DFT results

Cr2O12S3 [R-3]
functional: GGA-PBE
spin moment per Cr atom: 2.38 μ_B